According to ωB97X-D3(BJ), the gas-phase reaction WCl5 + cyclo[OSiH2OSiH2] → W(OSiH2OSiH2Cl)Cl4 (second reactant: a molecular model of a siloxane ring of two Si; surface modeled: silica) has a molar reaction entropy Δ$_{r}$S at T = 298 K and p = 1 bar of -140.0 J/(mol K) and a ZPE contribution to the enthalpy of reaction of 4.3 kJ mol⁻¹.
According to HSE06 on r2SCAN geometries, a Ga atom (bonded to 4 O; 3.33 Å from the defect) at an O vacancy holding one H (charge -1; as H on metal; the missing O was bonded to 2 In, 1 Ga and 1 Zn; nearest metals Zn at 1.8 Å, In at 1.8 Å, Ga at 1.9 Å, In at 2.7 Å and Ga at 3.3 Å) in amorphous InGaZnO$_{4}$ generated with a cooling rate of 270 K/ps (remark: such values missed their lab check; a learned potential made the glass; it may ionize in a larger cell; metals trap two of the electrons, and in HSE06 such forms are almost never as stable as charge +1; includes a lasting rearrangement of the glass) has a nuclear quadrupole coupling constant C_Q of ⁷¹Ga of 17.8 MHz.
According to r²SCAN, an O atom (bonded to 1 In and 2 Ga at 1.84 to 2.04 Å) in amorphous In-Ga-O with In:Ga = 1:2 (defect-free, quenched sample 1) (remark: such values missed their lab check; a learned potential made the glass) has a ¹⁷O quadrupolar coupling constant C_Q of 4.64 MHz and a quadrupole asymmetry parameter η of 0.31.
According to LDA, orthorhombic Pca2_1 ZrO$_{2}$ with Al and Ti on 12.5% and 6.25% of the cation sites and compensating V_O on 3.12% of the O sites (stress-free, one quasi-random Zr26Al4Ti2O62 cell) has a mean static relative permittivity at constant strain of 25.8, a static dielectric tensor component ε$_{11}$ at fixed strain, with 1 along the long axis a of 20.7, a constant-strain static dielectric constant, b-axis component of 27.4 and a clamped static relative permittivity along the polar axis c of 29.2.
At the scalar-relativistic CCSD(T) level, an isolated system of one neutral sodium atom and one neutral zirconium atom (lowest electronic state found, relative to the separate atoms) (remark: not checked against measurements) shows an interaction energy at a separation of 0.3 Å of 3397.2 eV, an interaction energy at a separation of 0.35 Å of 2318.6 eV, an interaction energy at a separation of 0.4 Å of 1651.3 eV, an interaction energy at a separation of 0.45 Å of 1216.6 eV, an interaction energy at a separation of 0.5 Å of 912.0 eV and an interaction energy at a separation of 0.6 Å of 512.4 eV.
According to ωB97M-V//ωB97X-D3(BJ), gaseous GaMe2F (name: fluorodimethylgallium) has a Ga-centred 4p character of the orbital holding the additional electron in the structurally relaxed anion of 43 %, a Ga-centred 4s character of the orbital holding the additional electron in the structurally relaxed anion of 21 %, a C-centred 2p character of the orbital holding the additional electron in the structurally relaxed anion of 9 %, a H-centred 1s character of the orbital holding the additional electron in the structurally relaxed anion of 6 %, a C-centred 2s character of the orbital holding the additional electron in the structurally relaxed anion of 4 % and a proportion of the additional electron's orbital in the relaxed negative ion not described by the free atoms' occupied shells of 13 %.
According to r2SCAN+rVV10, a freestanding (111)-oriented monoclinic Hf$_{0.5}$Zr$_{0.5}$O$_{2}$ (P21/c) thin film with a thickness of 4 cation layers (Hf and Zr in alternate planes, bare) (remark: not checked against measurements) has a surface excess stress parallel to the cell edge of length 7.29 Å (positive values indicate tension) of 4.72 N/m, a τ$_{⊥}$ (surface stress normal to the 7.29 Å cell edge, tension positive) of 2.10 N/m and an absolute in-plane shear surface stress parallel to the 7.29 Å cell edge of 1.36 N/m.
At the harmonic transition-state theory on r2SCAN+rVV10//rev-vdW-DF2 level, the reaction Ni(iPr-amd)2* → Ni(CH3CH(CH3)NC(CH2)NCH(CH3)CH3)(iPr-amd)* + H* on Ni/Si-terminated NiSi(111) precovered with 2.6 Si per nm² (1.54 nm² cell, iPr-amd: N,N'-diisopropylacetamidinate) (remark: the same calculation in rev-vdW-DF2 missed its lab check on clean surfaces' barriers; the surface itself rearranges; the layer rearranges into a higher form than its reference, and a lower one may exist; may be too fast, as any rise to the separated fragments isn't counted) shows a log10 k$_{fwd}$ (s⁻¹) at 200 °C of -12.6, a log10 k$_{fwd}$ (s⁻¹) at 300 °C of -8.2 and a log10 k$_{fwd}$ (s⁻¹) at 400 °C of -5.1.
According to r²SCAN, Si dangling bond back-bonded to one Ge, one O and one Si near the interface of HfO$_{2}$/SiO$_{2}$ on Si$_{0.75}$Ge$_{0.25}$(001) pseudomorphically strained to Si (0.6 Å into the Si0.75Ge0.25 from interface 1, the upper (001) face of Si0.75Ge0.25 against SiO2, total charge 0, reaction: Si-H + H′2 → Si-H′ + HH′) (remark: one path at one site in one model; more than one step, with one saddle converged; the same calculation in HSE06 missed its lab check) has a forward energy barrier of 1.81 eV and an energy of the transition state relative to the final state of 2.14 eV.
At the PBE0-D3(BJ)/SMD//B3LYP-D4 with no outer waters level, the aqueous conversion of [AlCl2(OH)(H2O)3] (octahedral, singlet) to [AlCl2(OH)(H2O)] (tetrahedral, singlet) (balanced by liquid water) (remark: not checked against measurements) shows a standard ΔG at 25 °C of -10.9 kJ mol⁻¹.
According to r2SCAN+rVV10, the reaction Mo(CO)6 → Mo(CO)5* + CO* at a full inhibitor layer of HCOOH (bound by HCOOH → CHO2* + ½ H2; 7.2 per nm²) on clean (110) facet of Mo (1.54 nm² cell) (remark: not checked against measurements; the inhibitors move aside, over an unknown barrier) has a TS energy relative to separated reactants of 2.71 eV, an activation barrier relative to the adsorbed state of 3.10 eV, a ΔE$_{TS}$ = E$_{TS}$(with inhibitor) − E$_{TS}$(without inhibitor), best site on each surface of 8.02 eV and a reaction energy with the products still adsorbed, referenced to the separated reactants of 0.83 eV.
According to r2SCAN-D4//ωB97X-D3(BJ), electron attachment to an isolated As(NCO)$_{3}$ molecule with dissociation into neutral As(NCO)$_{2}$ and the NCO⁻ anion (remark: not checked against measurements) has a minimum energy thermochemically required for the reaction at 0 K of -0.20 eV.
According to r2SCAN+rVV10, the reaction Ru(tmm)(CO)3 → C7H5O3Ru* + H* (by C-H scission; Ru(tmm)(CO)3 = tricarbonyl(trimethylenemethane)ruthenium) at a full inhibitor layer of ethanol (bound by EtOH → C2H5O* + ½ H2; 6.7 per nm²), less one molecule per cell, on clean (110) facet of W (1.48 nm² cell) (remark: not checked against measurements; other bonds change too; the inhibitors move aside, over an unknown barrier; the reference layer relaxed to a lower form) has a TS energy relative to separated reactants of 0.30 eV, an activation barrier relative to the adsorbed state of 0.71 eV, a ΔE$_{TS}$ = E$_{TS}$(with inhibitor) − E$_{TS}$(without inhibitor), best site on each surface of 6.07 eV and a reaction energy with the products still adsorbed, referenced to the separated reactants of -0.21 eV.
At the PBEsol with a finer k-mesh on r2SCAN+rVV10 geometries level, a shorted capacitor of tetragonal (P42/nmc) HfO2 (100) between W(110) electrodes (8 cation planes thick, clamped to the polar phase's lattice, pseudocubic indices, fourfold axis in the plane along the polar phase's long axis, bcc W strained to fit the film, abrupt single-domain model) (remark: the same calculation in HSE06 missed its lab check) shows a (φ$_{n}$,top + φ$_{n}$,bottom)/2 of 1.15 eV and a mean Schottky barrier for holes at the two interfaces of 3.37 eV.
According to r²SCAN, the O atom (of those within 4 Å) whose 1s level changes most at an O vacancy holding one H (charge -1; with two electrons trapped on metals) in amorphous In-Ga-O with In:Ga = 3:1 (remark: such values missed their lab check; a learned potential made the glass; most sites may ionize in a larger cell; some sites include a lasting rearrangement of the glass; most sites are probably less stable than at charge +1) has a 9-site mean of the magnitude of C_Q = eQV_zz/h for O-17 of 4.09 MHz, a lower end of the range of ¹⁷O C_Q magnitudes across 9 sites of 2.27 MHz, a ¹⁷O NMR quadrupolar coupling magnitude abs(C_Q), highest of 9 sites of 5.67 MHz, a site-to-site variation in the absolute ¹⁷O quadrupole coupling constant C_Q (1σ, 9 sites) of 1.21 MHz, an average magnitude of C_Q = e²qQ/h for ¹⁷O over the 4 sites with a bonding environment of 2 In and 1 Ga of 4.44 MHz and a size of the quadrupole coupling C_Q of ¹⁷O (mean over the 4 sites where it's bonded to 3 In) of 4.18 MHz.
At the r2SCAN+rVV10 level, the etch step CH3F(g) → CH3 (on 1 O) + F (on 1 Ti) (CH3F breaking its C-F bond) on clean rutile TiO$_{2}$(110) surface (1.15 nm² cell) (remark: sensitive to the slab's thickness) shows a ZPE correction to E$_{a}$ (from the adsorbed state) of -0.04 eV, a zero-point contribution to the energy of the transition state above the separated reactants of 0.01 eV, a ZPE correction to E$_{ads}$ before reaction of 0.05 eV and a zero-point energy correction to the reaction energy, from separated reactants to product of 0.04 eV.
At the HSE06 level, the O vacancy next to the O vacancy (V$_\text{O}$–V$_\text{O}$) in hafnon (hafnium silicate) (in its lowest form at each charge) (remark: its two charges lie on unlike sites or axes; not checked against measurements) shows a transition level (4+/2+) above E$_{v}$ of 3.35 eV.
According to DD-PBE0 on HSE06 geometries, interstitial Ta (Ta$_\text{i}$) in monoclinic hafnium oxide (#14) (charge -2, spin 1/2, about C1 symmetry, nucleus: Hf with 7 O at 2.03 to 2.24 Å, 5.23 Å from the atom with the most spin) (remark: hardly checked against measurements for such a metal; this charge is never the stable one; the orbital term is left out, and may be large; the isotropic part lacks core polarization) has a ¹⁷⁷Hf Fermi contact hyperfine interaction of 23.8 MHz and a dipolar ¹⁷⁷Hf hyperfine coupling constant T (A∥ = a$_{iso}$ + 2T) of 1.44 MHz.
At the scalar-relativistic r2SCAN level, an isolated system of one neutral fluorine atom and one neutral gold atom (lowest electronic state found) shows a highest occupied molecular orbital energy at a separation of 0.6 Å of -6.10 eV, a highest occupied molecular orbital energy at a separation of 0.7 Å of -5.79 eV, a highest occupied molecular orbital energy at a separation of 0.8 Å of -5.28 eV, a highest occupied molecular orbital energy at a separation of 0.9 Å of -4.82 eV, a highest occupied molecular orbital energy at a separation of 1 Å of -4.67 eV and a highest occupied molecular orbital energy at a separation of 1.1 Å of -4.92 eV.
According to HISS, interstitial H near the interface of SiO2 on Si(001) under 1.5% biaxial tension (0.4 Å into the amorphous SiO2 from interface 1, bonded to 1 Si at charge +1, bonded to 1 H at charge -1) (remark: one site in one model; one charge is only metastable; includes a wider rearrangement of the stack; the defect moves or rebonds away from this site; not converged with the cell's size; its depth differs with its charge; the same calculation in HSE06 missed its lab check) has an E$_{t}$ − E$_{v}$ (+1/-1), Si of 1.29 eV.
According to binary-encounter-Bethe (BEB) theory on Hartree-Fock orbitals with an ωB97M-V threshold, gaseous BCpCl2 (name: dichloro(cyclopentadienyl)borane) (remark: not checked against measurements) has an electron-impact total ionization cross section (TICS) at 70 eV of 18.1 Å², an electron-impact total ionization cross section (TICS) at 100 eV of 17.6 Å², an electron-impact total ionization cross section (TICS) at 200 eV of 13.8 Å², an electron-impact total ionization cross section (TICS) at 500 eV of 8.04 Å² and an electron-impact total ionization cross section (TICS) at 1000 eV of 4.86 Å².
At the HSE06 ΔSCF on r2SCAN+rVV10 geometries level, an O atom (in C4H12NO3Si; bonded to C and O; accepting an H bond from O) of the adsorbed product of the step O-SiMe2(NMe2)* + O3 → O-SiMe(NMe2)(CH2-OOOH)* (earlier: SiMe2(NMe2)2 binds at O-H and loses NMe2 as HNMe2) on silanol-terminated SiO$_{2}$ (α-cristobalite, (101) face) with 4.9 single ≡Si–OH sites per nm² (coverage 0.61 per nm²) (remark: not checked against measurements; the product may have lower forms) shows an O 1s core-level shift with respect to O bound to another O in gaseous O$_{3}$ of -2.28 eV.
According to LDA on PBEsol geometries, amorphous solid Rh$_{65}$Al$_{35}$ (melt-quenched) (remark: a learned potential made the glass) has a g(E$_{F}$) of 0.84 states/(eV atom).
According to PBE0-D3(BJ)//ωB97X-D3(BJ), the gas-phase dissociation AlMe(OMe) → Al(OMe) + CH3 (remark: not checked against measurements) has a bond cleavage energy at 0 K of 1.47 eV.